formula; space group; case; method; remark; DOS near E_F (about ±0.2 eV) [states/eV per atom]
alpha′-Ag3In; Pm-3m; at 10 GPa; DFT (PBE); doubtful; 0.286